Computed values

* stannite Cu2ZnSiTe4 (I-42m), Mn on Zn's site, in the growth that favours it most: r2SCAN+rVV10 with HSE06 band edges charge-state 0 formation energy (E_F at the VB maximum) 0.11 eV, charge-state -1 formation energy (E_F at the VB maximum) 1.39 eV